First-principles data

| Compound | Symmetry | System | Functional | Remark | Result |
|---|---|---|---|---|---|
| TiCoGa2 | Cmcm | - | TM | - | density of states within about 0.2 eV of the Fermi energy 0.546 states/eV per atom |
| tetragonal HfGaAl(100) surface | P4/nmm | 9.6 Å thick film | OFR2 | - | density of states within about 0.2 eV of the Fermi energy 0.585 states/eV per atom |
| cubic TaRhCoZn(110) surface | F-43m | 4.2 Å thick film | optPBE-vdW | - | density of states within about 0.2 eV of the Fermi energy 0.562 states/eV per atom; largest atomic spin magnetic moment 0.000 μB |
| monoclinic AlCu(010) surface | P21/m | 6.0 Å thick film | HSE06 | - | density of states within about 0.2 eV of the Fermi energy 0.270 states/eV per atom |
| tetragonal Hf3Si2(101) surface | P4/mbm | 8.0 Å thick film | HSE06 | - | density of states within about 0.2 eV of the Fermi energy 0.535 states/eV per atom |
| monoclinic Ba6IrO2(010) surface | C2/m | 8.7 Å thick film | SOGGA | - | density of states within about 0.2 eV of the Fermi energy 0.631 states/eV per atom |
| trigonal Ni2Zn2Ge(10-10) surface | P-3m1 | 10.2 Å thick film | r2SCAN+rVV10 | - | density of states within about 0.2 eV of the Fermi energy 0.411 states/eV per atom |
| LaCoNiAs2 | - | film with its surfaces parallel to the (100) planes, around 8 Å in thickness | PBEsol | - | density of states within about 0.2 eV of the Fermi energy 0.822 states/eV per atom; electron spin polarization in an energy window around E_F -13.41 %; largest atomic spin magnetic moment 0.528 μB |
| tetragonal TiW2 | I4/mmm | - | PBEsol | - | density of states within about 0.2 eV of the Fermi energy 0.944 states/eV per atom; Fermi velocity averaged over the Fermi surface 4.453 10⁵ m/s |
| hexagonal Ti4SbN2S | P-6m2 | - | HSE06 | - | density of states within about 0.2 eV of the Fermi energy 0.356 states/eV per atom |
| monoclinic CoPd2(100) surface | C2/m | 9.7 Å thick film | r2SCAN | - | density of states within about 0.2 eV of the Fermi energy 0.796 states/eV per atom; electron spin polarization in an energy window around E_F -67.46 %; largest atomic spin magnetic moment 2.272 μB |
| tetragonal YMnSiN(100) surface | P4/nmm | 7.2 Å thick film | LDA | - | density of states within about 0.2 eV of the Fermi energy 0.520 states/eV per atom; electron spin polarization in an energy window around E_F -12.34 %; largest atomic spin magnetic moment 2.952 μB |
| tetragonal PdCuAsO(100) surface | P4/nmm | 5.8 Å thick film | PBEsol | - | density of states within about 0.2 eV of the Fermi energy 0.709 states/eV per atom |
| tetragonal Ir2Ni(101) surface | I4/mmm | 10.4 Å thick film | mBEEF | - | density of states within about 0.2 eV of the Fermi energy 1.277 states/eV per atom |
| rhombohedral HfTaVC2(11-20) surface | R3m | 7.8 Å thick film | HSE03 | - | density of states within about 0.2 eV of the Fermi energy 0.384 states/eV per atom |
| In4GeS3 | I4/mmm | (100) surface, 5.6 Å film | HSE06 | doubtful | density of states within about 0.2 eV of the Fermi energy 0.212 states/eV per atom |
| tetragonal Y2NiAl4Si2(101) surface | I4/mmm | 8.0 Å thick film | r2SCAN | doubtful | density of states within about 0.2 eV of the Fermi energy 0.456 states/eV per atom |
| tetragonal Mg4ZrZn5 | P4/mmm | - | LDA (VWN) | doubtful | density of states within about 0.2 eV of the Fermi energy 0.339 states/eV per atom |
| orthorhombic YNiAl3(010) surface | Pnma | 4.0 Å thick film | rev-vdW-DF2 | - | density of states within about 0.2 eV of the Fermi energy 0.971 states/eV per atom |
| trigonal Nb2Ru | P-3m1 | - | MS-PBEl | - | density of states within about 0.2 eV of the Fermi energy 0.439 states/eV per atom |
| orthorhombic TiRh6Al5(010) surface | Cmmm | 12.6 Å thick film | PBEsol | - | density of states within about 0.2 eV of the Fermi energy 0.390 states/eV per atom |
| monoclinic YPt2In(100) surface | P21/m | 10.5 Å thick film | MS-B86bl | doubtful | density of states within about 0.2 eV of the Fermi energy 0.495 states/eV per atom |
| tetragonal Ru5Pt4 | I4/mmm | - | PBEsol | - | density of states within about 0.2 eV of the Fermi energy 0.875 states/eV per atom; G_VRH 180.0 GPa; E_Hill 453.9 GPa; elastic tensor component C11 562.3 GPa; elastic tensor component C12 169.3 GPa; elastic tensor component C13 218.9 GPa |
| hexagonal ScAgSn(11-20) surface | P-6m2 | 7.0 Å thick film | PBEsol | - | density of states within about 0.2 eV of the Fermi energy 0.813 states/eV per atom |